Simulation summary

rutile germanium dioxide (space group P4$_2$/mnm, tetragonal), under uniaxial strain of +2% in the [110] direction, other dimensions fixed by r²SCAN+D3(BJ) (remark: without LO-TO splitting) → maximum zone-center phonon frequency (no LO-TO splitting) 842 cm⁻¹ [lab value: unstrained GeO2 (rutile, P42/mnm): highest zone-centre phonon 870 cm⁻¹ (B2g Raman)]
tetragonal In$_2$Cu (space group P4/nmm, tetragonal) by DFT-LDA (remark: doubtful) → average DOS within approximately ±0.2 eV of the Fermi level 0.379 states/eV per atom
monoclinic Mg$_4$O$_3$F$_2$ (space group C2/m, monoclinic) by r²SCAN → lowest q = 0 optical phonon frequency ν$_{opt}$ (minus sign if imaginary) 195.3 cm⁻¹, average lattice thermal conductivity at 300 K 12.91 W/m-K, isotopically pure lattice thermal conductivity κ$_{pure}$ at 300 K, averaged over x, y and z 13.19 W/m-K
hexagonal AlNaSbH (space group P6$_3$mc, hexagonal) by GGA-PBEsol → lowest q = 0 optical phonon frequency ν$_{opt}$ (minus sign if imaginary) 42.46 cm⁻¹, ε$_∞$ (isotropic average) 7.947, directionally averaged long-wavelength refractive index 2.819, refractive index difference n$_e$ − n$_o$ -0.705
monoclinic Zn$_2$PbCs$_2$Se$_4$ (space group C2/m, monoclinic) by GGA-PBEsol → calculated electronic band gap 1.33 eV
cubic Be$_4$SO$_3$ (space group P$\bar{4}$3m, cubic) by SevenNet-l3i5+D3(BJ) (machine-learned potential) → cell volume per atom 8.0 A^3/atom
rhombohedral TiPbSc$_2$O$_6$ (space group R3, rhombohedral) by GGA-PBEsol → hole effective mass m$_h$* harmonically averaged over directions 6.066 m_0, VRH shear modulus G 61.10 GPa, E$_{VRH}$ 162.4 GPa, elastic tensor component C$_{11}$ 269.8 GPa, elastic tensor component C$_{12}$ 136.7 GPa
tetragonal LuSbSe (space group I4/mmm, tetragonal) by GGA-PBEsol → VRH shear modulus G 39.98 GPa, E$_{VRH}$ 102.3 GPa, elastic tensor component C$_{11}$ 137.6 GPa, elastic tensor component C$_{12}$ 82.60 GPa, elastic tensor component C$_{13}$ 26.19 GPa, elastic tensor component C$_{33}$ 154.1 GPa